Simulation summary

Formula; Method; Remark; Interface spacing [Å]
Na (110)/Zr-ended SrZrO₃ (010); r2SCAN+rVV10; -; 2.07
Pt (111)/SnO₂ (101); r2SCAN+rVV10; -; 1.88
AgMg (110)/Hf-ended SrHfO₃ (101); r2SCAN+rVV10; -; 2.12
Ag (111)/CaMoO₄ (001); r2SCAN+rVV10; -; 2.45
CuZn (110)/LaAlO₃ (101̄0); r2SCAN+rVV10; -; 1.91
Ba (110)/BeO (101̄0); r2SCAN+rVV10; -; 2.60
Ce (001)/O-ended PdCoO₂ (0001); r2SCAN+rVV10; -; 1.83
CuAu (101)/Ta₃N₅ (011); r2SCAN+rVV10; -; 1.19
NiAl(110) on KTaO3(110) (cubic perovskite structure); r2SCAN+rVV10; -; 1.90
Cr (110)/Nb₂O₅ (111); r2SCAN+rVV10; -; 1.30
Au (001)/YF₃ (001); r2SCAN+rVV10; -; 2.29
Co (0001)/ZnF₂ (100); r2SCAN+rVV10; the interface didn't stay intact; 1.53
Pt (001)/LiYF₄ (112); r2SCAN+rVV10; -; 1.97
Cu (111)/LaGaO₃ (120); r2SCAN+rVV10; -; 1.61
TiAl (101)/Sr-ended SrZrO₃ (101); r2SCAN+rVV10; -; 2.46
Ir(111) on N-ended TaN(0001) (tungsten carbide structure); r2SCAN+rVV10; -; 1.91
Rh (001)/TeO₂ (100); r2SCAN+rVV10; -; 1.71
Ta (110)/MgF₂ (100); r2SCAN+rVV10; -; 2.05
Pd (111)/SnO2-ended BaSnO₃ (001); r2SCAN+rVV10; -; 2.19
Ir(001) on YTaO4(010) (M′-fergusonite structure); r2SCAN+rVV10; -; 1.99
Sn (100)/CaMoO₄ (112); r2SCAN+rVV10; -; 2.05
In(101) on Sn-ended CaSnO3(010) (orthorhombic perovskite structure); r2SCAN+rVV10; -; 2.17
CoAl (110)/ZnO (112̄0); r2SCAN+rVV10; -; 1.81
W (110)/YVO₄ (100); r2SCAN+rVV10; the interface didn't stay intact; 1.26
Ta(110) on ZrO2(110) (polar orthorhombic hafnia structure); r2SCAN+rVV10; -; 1.43
Rh (111)/GaPO₄ (011̄2); r2SCAN+rVV10; -; 2.03
Rh (001)/Zr-ended SrZrO₃ (101); r2SCAN+rVV10; -; 2.03
AgMg (110)/zinc blende-type SiC (110); r2SCAN+rVV10; -; 1.97
CuAu (101)/LiTaO₃ (101̄0); r2SCAN+rVV10; -; 1.84
Os (0001)/Sc₂Si₂O₇ (111); r2SCAN+rVV10; -; 1.88
Ga (010)/AlN (112̄0); r2SCAN+rVV10; -; 1.72
Pt (111)/baddeleyite-type ZrO₂ (001); r2SCAN+rVV10; -; 1.71